Simulation summary

Cu(OH)Br [Pbca]
functional: r²SCAN+rVV10
net magnetization: 0.00 μB per atom

barium zirconium fluoride (BaZr2F10) [C2/c]
functional: diffusion Monte Carlo on cohesion (with LDA's fixed nodes)
DMC atomization energy per atom: 5.90 eV per atom

ZnSeBr4 [I-4]
functional: r²SCAN
modulus of rigidity (G): 9 GPa
Young's modulus: 21 GPa

La3Nb2Ge2 [Cmcm]
functional: r²SCAN
formation enthalpy: -0.52 eV per atom

intermetallic MgMn3Ni3Rh [R-3m]
functional: r²SCAN
K0: 153 GPa

magnesium nickel arsenide (MgNi5As4) [I4/mmm]
functional: r²SCAN+rVV10
net magnetization: 0.00 μB per atom

indium aluminum nitride (In4AlN5) [P2_1]
functional: r²SCAN
calculated Eg (direct): 0.76 eV

zinc blende BeO
functional: AFQMC on the volume (against r²SCAN)
relative change in cell volume on going from DFT to auxiliary-field QMC: 1.5 %

V4MnNiIrSn [P-3m1]
functional: r²SCAN
remark: the magnetic order is undecided
largest atom-resolved magnetic moment: 3.90 μ_B
volume magnetization μ0M: 0.00 T
abs(P(EF)): 0.00 %
energetic preference for ferromagnetism over the lowest-lying alternative ordering: -11 meV per magnetic atom

AlPO4 [P21]
functional: the RPA on formation and cohesion (on r²SCAN's orbitals)
RPA energy of formation ΔEf: -2.86 eV per atom
cohesive energy E_coh from ACFDT-RPA: 5.59 eV per atom
experiment: AlPO4 (phase not stated): formation enthalpy = -1733.8 kJ/mol (single crystal, 298 K)

Mn3CoGa2 [Cmmm]
functional: r²SCAN
net magnetization: 2.06 μB per atom

Ca3Fe2Si4O14 [C2/c]
functional: r²SCAN+U
density ρ: 3.48 g/cc
decomposition energy (negative if stable): 46 meV per atom

cesium ruthenium oxide (Cs3RuO2) [P4_2/mnm]
functional: r²SCAN
largest atom-resolved magnetic moment: 1.67 μ_B
volume magnetization μ0M: 0.19 T

Ge3Se4 [P2_1/m]
functional: r²SCAN+rVV10
formation enthalpy: -0.21 eV per atom

Cu3GaO6 [Ibca]
functional: r²SCAN+U
largest atom-resolved magnetic moment: 0.91 μ_B
volume magnetization μ0M: 0.00 T
energetic preference for ferromagnetism over the lowest-lying alternative ordering: -12.9 meV per magnetic atom

La(TeO2)(SO4) [P-42_1m]
functional: r²SCAN+rVV10
density ρ: 4.76 g/cc
decomposition energy (negative if stable): 191 meV per atom
atomisation energy per atom: 4.97 eV per atom

lithium copper manganese oxide (Li3CuMn8O16) [Pmm2]
functional: r²SCAN+U
calculated energy gap: 0.30 eV

CuAu2TiSe4 [P-3]
functional: r²SCAN+rVV10
net magnetization: 0.03 μB per atom

barium palladium scandium oxide (BaPdSc2O6) [I4/mmm]
functional: r²SCAN
density ρ: 4.82 g/cc
decomposition energy (negative if stable): 241 meV per atom
atomisation energy per atom: 5.64 eV per atom

intermetallic Hf3In2Ga [Cmcm]
functional: r²SCAN
net magnetization: 0.00 μB per atom

Al2BiAs [I-42d]
functional: r²SCAN+rVV10
formation enthalpy: -0.26 eV per atom

Ba2(AsO4)F [Pbcm]
functional: r²SCAN
V/N: 17.9 Å^3/atom

Ni5Zn [P63/mcm]
functional: r²SCAN
modulus of rigidity (G): 84 GPa
Young's modulus: 219 GPa

IrOF4 [P-1]
functional: r²SCAN
largest atom-resolved magnetic moment: 0.86 μ_B
volume magnetization μ0M: 0.00 T

copper molybdenum oxide (Cu2MoO3) [Immm]
functional: r²SCAN
net magnetization: 0.00 μB per atom

intermetallic LiPd7 [Fm-3m], double counting: fixed, bands: r2scan, kelvin: 600
functional: r²SCAN+DMFT at 600 K with a fixed double counting
magnetic-ion share of the DMFT DOS at the gap edge where that share is smaller (0 if gapless or if a wide band sets the gap): 0.00 %

iron molybdenum oxide (Fe3MoO6) [R-3]
functional: r²SCAN+U
formation enthalpy: -1.70 eV per atom

lanthanum yttrium nickel sulfide (LaYNiS5) [Pmc2_1]
functional: r²SCAN+rVV10
net magnetization: 0.00 μB per atom

strontium antimonide (Sr2Sb) [I4/mmm], (001)-oriented surface
functional: r²SCAN+rVV10
vacuum work function: 1.91 eV

ZnAlN [P63mc]
functional: r²SCAN
V/N: 13.9 Å^3/atom

Os12Ir5B17 [P-6m2]
functional: r²SCAN
modulus of rigidity (G): 170.4 GPa
Young's modulus: 442 GPa

YTiNbMo2O12 [Cm]
functional: HSE
calculated Eg (direct): 3.89 eV